Calculated properties

[r2SCAN with spin–orbit coupling] Pd3PtS4 [P42/m] (remark: The undoped crystal's own electrons and holes change the coefficient by 10 μV/K or more up to 10¹⁹ per cm³ at 300 K, up to 10²⁰ at 600 K and up to 10²⁰ at 900 K, and the second set's often at heavier doping and lower temperature too. Those values, of which some even have their sign reversed, hang on the gap, and on giving electrons and holes the same relaxation time. r2SCAN usually makes a gap too narrow. HSE06 gives these bands a gap of 0.76 eV): undoped conductivity over relaxation time (300 K) = 0.49 ×10¹⁸ per Ω m s, undoped conductivity over relaxation time (600 K) = 2.6 ×10¹⁸ per Ω m s, undoped conductivity over relaxation time (900 K) = 5.8 ×10¹⁸ per Ω m s
[HSE06 with spin–orbit coupling] BaTe3 [P-421m, No. 113]: undoped conductivity over relaxation time (900 K) = 0.0029 ×10¹⁸ per Ω m s